| Compound | Symmetry | Case | Theory | Remark | Result |
|---|---|---|---|---|---|
| H-terminated Si(001)-(2×1) | - | band of the twist of BH2 bonded to Ge and Si (mixed with the Ge-B stretch of BH2 bonded to Ge and Si; the higher in wavenumber of 2 such; one mode per cell) at the reacting site after the step BH3(g) + H* → BH2* + H2(g) (at a surface Ge atom next to Si), in-plane cell area of 2.4 nm² | rev-vdW-DF2 | the product may have lower forms | harm. freq. 609 cm^-1 |
| hydroxylated monoclinic HfO2(-111), with 2.3 terminal OH and 2.3 bridging OH per nm² | - | band of the bend of OH bonded to two Hf (the 3rd highest in wavenumber of 4 such; one mode per cell) at the reacting site after the step O-H* + WF6 → O-WF5* + HF, 1.3 nm² cell | DFT-PBEsol | such values missed their lab check in r2SCAN+rVV10; the product may have lower forms; less sure, as it couples to atoms that were held | harm. freq. 887 cm^-1 |
| gaseous AsOCl2⁺ | - | singlet, cation of: dichlorooxoarsenic | ωB97X-D3(BJ) | - | harmonic frequency 1 of 6 (lowest to highest) 173 cm^-1; harmonic frequency 2 of 6 (lowest to highest) 192 cm^-1; harmonic frequency 3 of 6 (lowest to highest) 243 cm^-1; harmonic frequency 4 of 6 (lowest to highest) 490 cm^-1; harmonic frequency 5 of 6 (lowest to highest) 548 cm^-1; harmonic frequency 6 of 6 (lowest to highest) 1112 cm^-1 |
| zinc blende Si0.5Ge0.5 | F-43m, no. 216 | H at an interstitial site, an ordered alloy, charge -1, C3v symmetry, local vibrational mode: the 2nd highest of 3, a bend or wag of H across its bond to Si, 2-fold degenerate | RPBE at r2SCAN's lattice | - | ω_harm (64-site cell, 1 k-point) 799 cm^-1 |
| 4H-SiC | P63mc | interstitial N, 4H polytype, charge +1, C1 but nearly Cs symmetry, local vibrational mode: the 3rd highest of 3, in a phonon gap | PBEsol at r2SCAN's lattice | its lab check passed, but had no case like this | harm. freq. 627 cm^-1 |
| amorphous SiO2 with 2.1 OSiMe3 and 2.1 OH per nm² | - | band of the umbrella of CH3 bonded to Si (9 modes per cell), 1.5 nm² cell | DFT-PBEsol | such values missed their lab check in r2SCAN+rVV10; one small patch, and a learned potential made the glass | intensity-weighted band centre (harmonic) 1212 cm^-1 |
| gaseous GeFI2⁻ | - | singlet, anion of: fluorodiiodogermyl radical | ωB97X-D3(BJ) | - | harmonic frequency 1 of 6 (lowest to highest) 59 cm^-1; harmonic frequency 2 of 6 (lowest to highest) 134 cm^-1; harmonic frequency 3 of 6 (lowest to highest) 146 cm^-1; harmonic frequency 4 of 6 (lowest to highest) 207 cm^-1; harmonic frequency 5 of 6 (lowest to highest) 220 cm^-1; harmonic frequency 6 of 6 (lowest to highest) 589 cm^-1 |
| α-alumina | - | Zn–C defect pair (Zn_Al–C_Al), charge 0, C1 symmetry, local vibrational mode: the 2nd highest of 3 | RPBE at r2SCAN's lattice | its lab check passed, but had no case like this | harm. freq. 1333 cm^-1 |
| beta-silicon nitride | - | Ti–Si defect pair (Ti_Si–Si_N), charge +3, Cs symmetry, local vibrational mode: the highest of 4, mainly a stretch of N-Si | RPBE at r2SCAN's lattice | may lie within the host's longitudinal optical band | harm. freq. 1132 cm^-1 |
| wurtzite zinc oxide | P63mc, no. 186 | H–N defect pair (H_i–N_O), charge 0, Cs symmetry, local vibrational mode: the 3rd highest of 3, a bend or wag of H across its bond to N | HSE06 at r2SCAN's lattice | - | harm. freq. 786 cm^-1 |
| gaseous NClBr2⁺ | - | doublet, cation of: dibromochloroamine | ωB97X-D3(BJ) | - | harmonic frequency 1 of 6 (lowest to highest) 185 cm^-1; harmonic frequency 2 of 6 (lowest to highest) 186 cm^-1; harmonic frequency 3 of 6 (lowest to highest) 226 cm^-1; harmonic frequency 4 of 6 (lowest to highest) 385 cm^-1; harmonic frequency 5 of 6 (lowest to highest) 820 cm^-1; harmonic frequency 6 of 6 (lowest to highest) 893 cm^-1 |
| adsorbate-free Ru(0001) | - | band of the Ru-N stretch of NH bonded to C and Ru (one mode per cell) at the reacting site after the step aniline → NHPh* + H* (aniline dissociates at a bond to H), in-plane cell area of 1.0 nm² | DFT-PBEsol | such values missed their lab check in r2SCAN+rVV10; the product may have lower forms | harm. freq. 362 cm^-1 |